DFT results

Within r²SCAN+rVV10, Hf0.5Zr0.5O2:Mg (Pca2₁, 3.12% cation-site substitution, 1.56% of O sites vacant for charge balance) ((001) thin film, in-plane biaxial strain -1%, one Zr16Hf15MgO63 quasirandom supercell, homogeneous ferroelectric switching along the polar/spacer layer-exchange path) (remark: not checked against measurements) is found to have an activation barrier for ferroelectric switching of 59.3 meV per formula unit, a reaction energy of polarization switching, E_final − E_initial, without dopant rearrangement of 21.2 meV per formula unit and a Ps = ΔP/2 along the c axis of 53.5 μC/cm².
Within r²SCAN+rVV10, a 6-layer stack of InSe in AbbA BccB AbbA BccB AbbA BccB stacking (registry given bottom first, anions in caps) (remark: not checked against measurements) is found to have a binding energy per interface between layers of 14.90 meV/Å^2, a potential step ΔV (upper minus lower vacuum) of -0.9 mV and an out-of-plane dipole moment per unit area P_2D (positive upward) of -0.008 pC/m.
the gas-phase ion-pair dissociation e⁻ + CH2BrI → CH2I⁺ + Br⁻ + e⁻ was studied in CCSD(T)//ωB97X-D3(BJ) (remark: not checked against measurements), where its thermochemical threshold at 0 K equals 7.70 eV.
a substitutional tin impurity on a host site 4.5 Å below the stepped (211) face of rhodium was studied in rev-vdW-DF2 (remark: this method missed its lab check on pure metals), where its energy change on replacing one rhodium atom with tin (source: solid α-tin, sink: solid rhodium) equals -0.35 eV.
The reaction [C4H11O3P]* + Ru(PhEt)(Et-chd) → [C4H11O3P]Ru(PhEt)* + Et-chd (Ru(PhEt)(Et-chd) = (1-ethyl-1,4-cyclohexadiene)(ethylbenzene)ruthenium) at a full inhibitor layer of butylphosphonic acid (bound by BuPO3H2 → PC4H10O3* + ½ H2; 5.7 per nm²), less one molecule per cell, on clean Ru(0001) (in-plane cell area 1.57 nm², pressure of the gas 10 Pa) was studied in transition-state theory on rev-vdW-DF2//r²SCAN+rVV10 (remark: not checked against measurements; from a constrained structure, not a true saddle; the final products' energy is unknown; the reference layer relaxed to a lower form; with estimated vibrations), where its base-10 logarithm of the per-site net rate in s⁻¹ at 150 °C, assuming no competing reactions equals -50.8, its base-10 logarithm of the per-site net rate in s⁻¹ at 250 °C, assuming no competing reactions equals -41.1 and its base-10 logarithm of the per-site net rate in s⁻¹ at 350 °C, assuming no competing reactions equals -34.5.
Tetrakis(ethylmethylamido)hafnium adsorbed on a full inhibitor layer of butanethiol (bound by BuSH → C4H9S* + ½ H2; 6.1 per nm²), less one molecule per cell, on clean Cu(111) (surface cell area 1.48 nm²) was studied in transition-state theory on optB88-vdW//r²SCAN+rVV10 (remark: not checked against measurements; with estimated vibrations), where its log10 of the molecular desorption rate constant in s⁻¹ at 150 °C equals 10.7 and its log10 of the molecular desorption rate constant in s⁻¹ at 250 °C equals 12.5.
the Al–O bond-breaking reaction of the Al2O3 model cluster Al(OH)2(H2O)-OAl(OH)2(H2O) with AcOH in water (1 M etchant, 3 more waters treated explicitly, bond from the metal to the incoming group forms first) was studied in ωB97M-V/C-PCM//B3LYP-D4 (remark: this method missed its lab check; the metal has fewer neighbors than in many solids, so may react far more easily than its film; the metal may hold too few waters; ωB97M-V's barriers on metals are below measured ones; forms with a further bridge, which can be much lower, were left out), where its largest free energy barrier at 25 °C measured from the reactants or any preceding minimum equals 51.1 kJ/mol and its log10 of the per-bond transition state theory rate in s⁻¹ at 25 °C in 1 M etchant equals 3.8.
The reaction O-H* + O-Zr(NMe2)3* → (O)2Zr(NMe2)2* + HNMe2 (later ligand exchange; following O-H* + Zr(NMe2)4 → O-Zr(NMe2)3* + HNMe2; the grafted Zr is bonded to one O and one OH of the surface) on amorphous InGaZnO4 surface with an OH density of 6.9 nm⁻² (1.16 nm² supercell) was studied in r²SCAN+rVV10 (remark: this method missed its lab check on barriers; a lower path may exist; may be largely strain; one patch of a glass that a learned potential made; the saddle may be that of another motion), where its activation energy from an intermediate equals 0.03 eV.
Within r²SCAN+rVV10, the reaction Mo(cht)(CO)3 → C10H7MoO3* + H* (by C-H scission; Mo(cht)(CO)3 = tricarbonyl(cycloheptatriene)molybdenum) at a full inhibitor layer of (dimethylamino)trimethylsilane (bound by SiMe3(NMe2) → SiC5H14N* + ½ H2; 2.0 per nm²), less one molecule per cell, on clean W(110) (surface cell area 1.48 nm²) (remark: not checked against measurements; an unconfirmed saddle; other bonds change too) is found to have a transition-state level, with the zero of energy at the separated reactants of -5.27 eV, an Ea from the adsorbed state of 0.63 eV and an ETS(inhibited) − ETS(uninhibited), each at its best site of 0.85 eV.
The band of the Si-O stretch of OH bonded to Hf and Si (mixed with the motion of the slab's own bonds; one mode per cell) at the reacting site after the step O-H* + Hf(OMe)4 → O-Hf(OMe)3* + MeOH on low-cristobalite SiO2(101) (single-silanol coverage: 4.9 nm⁻²) (1.6 nm² surface cell) was studied in r²SCAN+rVV10 (remark: not checked against measurements; the product may have lower forms), where its integrated IR absorption intensity per cell, polarised along the surface normal equals 54 km/mol.
the gas-phase dissociative electron attachment e⁻ + Mo(NtBu)Me → MoMe + NtBu⁻ was studied in B2GP-PLYP-D3(BJ)//ωB97X-D3(BJ) (remark: not checked against measurements), where its thermochemical threshold at 0 K equals 4.21 eV.
The reaction Hf* + PMe3(g) → Hf(PMe3)* at a top Hf atom (originally bonded to already come out onto the surface, 6.3 Å from its site, and has 6 F) on F-covered monoclinic HfO2(-111), 18.3 F atoms/nm² (reconstructed surface, 1.31 nm² cell) was studied in HSE06-D3(BJ)//r²SCAN+rVV10 (remark: not checked against measurements; a state may be metastable; the surface has many rebuilt forms, and lower ones may exist; the surface is metastable, as it has a lower form), where its reaction energy of the ligand's uptake equals -1.77 eV.
the reaction WO(OH)* + H* → WO* + H2O* on Si-terminated tetragonal WSi2(112) was studied in harmonic transition-state theory on RPBE//rev-vdW-DF2 (remark: the saddle is only one stage's, and another may be higher; DFT didn't follow the whole path), where its log₁₀(k1/s⁻¹), forward step, per site with θ = 1 for each adsorbed reactant, T = 200 °C equals -7.6, its log₁₀(k1/s⁻¹), forward step, per site with θ = 1 for each adsorbed reactant, T = 300 °C equals -4.1, its log₁₀(k1/s⁻¹), forward step, per site with θ = 1 for each adsorbed reactant, T = 400 °C equals -1.7 and its log10(k_rev/s⁻¹) at 300 °C, per site at unit coverages equals 5.2.
The C–Zn complex (CSi–ZnSi) in diamond cubic silicon (charge -1, spin 1/2, about Cs symmetry, nucleus: Si with 4 Si at 2.36 to 2.38 Å, 2.37 Å from the atom with the most spin, mean of 2 alike) was studied in DD-PBE0 on HSE06 geometries (remark: the isotropic part lacks core polarization), where its ²⁹Si isotropic hyperfine coupling constant equals -17.6 MHz and its anisotropic part b of the silicon-29 hyperfine interaction (where A∥ = a + 2b) equals -5.55 MHz.
Si at an interstitial site (Si(i)) in ordered Hf0.5Zr0.5O2 (space group No. 4) (alloy with ordered site occupancies) was studied in DFT-r2SCAN, where its net atomic charge of Si from Bader analysis, defect charge state +4 equals 3.32 e, its net atomic charge of Si from Bader analysis, defect charge state +2 equals 2.21 e, its net atomic charge of Si from Bader analysis, defect charge state 0 equals 1.03 e and its net atomic charge of Si from Bader analysis, defect charge state -2 equals -0.09 e.
A Zn atom (bonded to 4 O at 1.93 to 2.03 Å) in a-InGaZnO (In:Ga:Zn = 1:3:2) (undefected host, quenched structure no. 5) was studied in DFT-r2SCAN (remark: such values missed their lab check; a learned potential made the glass), where its ⁶⁷Zn quadrupolar coupling constant C_Q equals 18.3 MHz and its electric field gradient asymmetry parameter equals 0.86.
parallel-stacked bilayer MoS2 at the midpoint of the sliding path from AbA BcB to AbA CaC (compressive normal stress of 8 GPa across the layers, letters run bottom to top, capital letters denote anions) was studied in HSE06-D3(BJ) on r²SCAN+rVV10 geometries (remark: not checked against measurements; sensitive to the layer spacing, which this method didn't relax), where its energy (enthalpy) difference with respect to the AbA BcB configuration equals 71.19 meV per unit cell.
N at an interstitial site (N(i)) in corundum (alumina) (charge 0, spin 1/2, about C1 symmetry, nucleus: O with 1 N at 1.31 Å and 1 Al at 1.72 Å, 1.31 Å from the atom with the most spin) was studied in PBEsol on HSE06 geometries, where its a_iso(¹⁷O) equals -19.5 MHz, its anisotropic ¹⁷O hyperfine coupling constant b (A∥ = a + 2b) equals -63.8 MHz, its nuclear quadrupole coupling constant of ¹⁷O equals 10.4 MHz and its spin-up minus spin-down electron count in the atom's Voronoi cell equals 0.355 electrons.
The reaction As2(g) → As2* (adsorption of a growth species) on clean GaAs (110) facet (1.35 nm² supercell) was studied in r²SCAN+rVV10 (remark: not checked against measurements), where its energy change on adsorption ΔE equals -1.27 eV.
Within ωB97M-V//ωB97X-D3(BJ), the gas-phase dissociation InMe3(SMe2)⁺ → InMe2(SMe2) + CH3⁺ (remark: not checked against measurements) is found to have a dissociation energy at 0 K of 5.13 eV.
gaseous MnI(CO)⁺ (sextet, cation of: carbonyliodomanganese) was studied in ωB97X-D3(BJ), where its Mn Hirshfeld charge equals 0.69 e, its I Hirshfeld charge equals 0.01 e, its sum of Hirshfeld atomic charges over the CO ligand equals 0.31 e, its spin population (Hirshfeld) of the manganese atom equals 4.75, its spin population (Hirshfeld) of the iodine atom equals 0.19 and its unpaired spin population on the carbon monoxide ligand from Hirshfeld analysis equals 0.07.
the gas-phase ion-pair formation e⁻ + GeMe2Br → GeMeBr⁺ + CH3⁻ + e⁻ was studied in r²SCAN-D4//ωB97X-D3(BJ) (remark: not checked against measurements), where its thermochemical threshold at 0 K equals 10.33 eV.
the aqueous cleavage of the Sn-O bond of Sn(OH)3-OGa(OH)2(H2O) (a cluster model of an oxide of In, Ga, Zn or Sn, such as IGZO or ITO) by HF with H3O⁺ (3 further explicit waters, etchant at 1 mol/L, its parts already together, a path on which the metal first binds the new group) was studied in PBE0-D3(BJ)/SMD//B3LYP-D4 (remark: this method missed its lab check; the metal has fewer neighbors than in many solids, so may react far more easily than its film; the metal may hold too few waters; ωB97M-V's barriers on metals are below measured ones; forms with a further bridge, which can be much lower, were left out), where its largest free energy barrier at 25 °C measured from the reactants or any preceding minimum equals 48.0 kJ/mol and its log10(k_Eyring/s⁻¹) per bond at 25 °C with 1 mol/L pre-associated etchant equals 4.4.
Si substituting for Ru at the Σ5 (310)[001] symmetric tilt grain boundary in RuAl with the CsCl structure (one solute per 0.84 nm² of boundary area) was studied in DFT-PBEsol (remark: not checked against measurements), where its effect of solute on work of separation, per solute atom, Rice-Wang (positive = cohesion-enhancing, negative = embrittling), ground-state solute site on either fracture surface equals -1.37 eV.
The etch step *Sr + *OH + HF(g) → *Sr-F + H2O(g) (HF turning OH into H2O, with its F going to Sr) on hydroxylated tetragonal SrTiO3(001), SrO-ended, with 3.3 OH that bridge two Sr and 3.3 lattice OH per nm² (1.21 nm² supercell) was studied in RPBE//r²SCAN+rVV10 (remark: not checked against measurements; a better way to the gas may need less; the surface is metastable, as it has a lower form), where its product desorption energy equals 0.69 eV.
C substituting for one Sc atom in the outermost atomic layer of Sc-terminated ScSi(010) (axes c < a < b, C relaxes off the site) was studied in RPBE on rescaled rev-vdW-DF2 geometries (remark: the same calculation in rev-vdW-DF2 missed its lab check on pure metals; reference state: run without spin, though it may be magnetic; reference state: metastable, as the impurity lies lower away from the site), where its segregation energy ΔE_seg referenced to a like site 4.8 Å beneath the surface (negative values favour this site) equals -1.40 eV.
Within r²SCAN+rVV10, clean NiSi(010) with adsorbed O3, face indexed in Pnma with b the shortest axis (adsorbed without dissociation, 0.89/nm²) (remark: not checked against measurements; the thin slab distorts; the surface is metastable, as it has a lower form; at best metastable, as a reacted form is lower in r2SCAN+rVV10) is found to have an adsorption energy E_ads (negative = exothermic) of -5.24 eV.
Within r²SCAN on r²SCAN+rVV10 geometries, a surface Ta atom (bonded to H and 4 N, and to Si of the adsorbate; 0.5 Å below the adsorbate-free surface's top heavy atom; one of 2 alike) beside reacted trisilylamine (split into SiH2 (on N and Ta), 3 × H (on Ta) and H4NSi2 (on N and Ta)) on clean cubic TaN(100) in a distorted geometry (at a coverage of 0.65/nm²) (remark: the thin slab distorts; the surface is metastable, as it has a lower form; other products may be lower) is found to have a Q_Bader of Ta (ground state) of 1.54 e, a Bader charge on core-ionised Ta, counting the hole's positive charge of 0.95 e and a CLS_max − CLS_min for Ta 4f7/2 over like atoms (initial state) of 0.27 eV.
Within DFT-HSE06, the Sb–vacancy pair (SbGe–VGe) in α-germanium (total magnetic moment 2 μB for q = -1 and 1 μB for q = -2) (remark: the spin is unsure; depends on the cell's size; such barriers missed their lab check, and real ones can be far lower) is found to have a Marcus-theory energy barrier to hole capture, initial charge -2 of 0.37 eV.
the gas-phase protolysis Nb((CH3)3CN)(N(CH3)2)3 + HCl → Nb((CH3)3CN)(N(CH3)2)2Cl + HN(CH3)2 was studied in PW6B95-D3(BJ)//ωB97X-D3(BJ) (remark: the same calculation in ωB97M-V missed its lab check on transition metals' reaction enthalpies), where its enthalpy of reaction at 298 K equals -100.7 kJ/mol.
Interstitial C in beta-Si3N4 (space group P63/m) (charge -1, spin 1/2, about Cs symmetry, nucleus: Si with 5 N at 1.76 to 1.94 Å, 1.9 Å from the atom with the most spin) was studied in r²SCAN on HSE06 geometries, where its spin-up minus spin-down electron count in the atom's Voronoi cell equals -0.009 electrons.
Nitrogen atoms inserted at random interstitial positions in scandium trialuminide (Al3Sc) (space group No. 221) (12.0 defects per 100 lattice sites) was studied in r²SCAN on PBEsol geometries, where its estimated relative weight of Sc states in the Fermi-level PDOS equals 60 %, its estimated relative weight of Al states in the Fermi-level PDOS equals 33 % and its estimated relative weight of N states in the Fermi-level PDOS equals 8 %.